Computed values

PET-OMAD-S (machine-learned potential) run on triclinic Na4RuPtSb4 (P-1), neutral antisite Pt on the Na sublattice (Pt_Na) (15-fold site), 30-atom simulation cell, with respect to the elemental phases finished: ΔE_f = 0.59 eV
DFT (PBEsol) run on Ta2NbTe6 (C2/m), (010) surface, 3.6 Å film finished: N(E) within ~0.2 eV of E_F = 0.833 states/eV per atom
HSE06@PBE run on monoclinic SnPtS4 (C2/m), isolated sheet, 1-layer-thick film finished: EA = 4.64 eV
DFT (PBE) run on Sc2GaAlN4 (Cm) finished: cell volume per atom = 10.4 Å³ per atom
hybrid DFT (HSE06) run on monoclinic ZnWO4 (P2/c), (001) facet, 7.5 Å thick film finished: ionization potential (IP) = 8.72 eV
DFT (LDA) run on orthorhombic Sc2AlN3 (Cmcm), (001) facet, 6.5 Å thick film finished: ionization potential (IP) = 3.90 eV
DFT (PBEsol) run on rhombohedral InScZnO4 (R3m) finished: stiffness matrix element C13 = 99.75 GPa, stiffness matrix element C33 = 232.6 GPa, stiffness matrix element C44 = 51.30 GPa, ν_VRH = 0.351, polycrystalline P-wave velocity = 6.506 km/s, isotropic aggregate V_S = 3.118 km/s
DFT (r2SCAN) run on tetragonal PtCuAl4 (I422), neutral missing Cu atom (v_Cu), calculated in a cell of 24 atoms finished: N(E) within ~0.4 eV of E_F = 0.376 states/eV per atom
PBE+D3(BJ) run on NbWS2Se2 (Cm) finished: N(E) within ~0.2 eV of E_F = 0.493 states/eV per atom
DFT (LDA) run on rhombohedral GeSi7 (R3m), biaxial ε_∥ = +1% in (0001) ∥ {111}_cubic finished: cell length a = 3.884 Å, lattice constant c = 37.44 Å
PET-OMat-S (machine-learned potential) run on triclinic Sc2YInAl2N6 (P1), neutral antisite Y on the Sc sublattice (Y_Sc) (site 2 of 2), 36-atom simulation cell, with respect to the elemental phases finished: ΔE_f = 0.41 eV
LAK run on 2H-MoTe2, Sb dopant on a Te site (Sb_Te), substituted fraction x = 1/16 (remark: doubtful: it includes the strain energy of another functional's geometry) finished: energy of substitution = 1.35 eV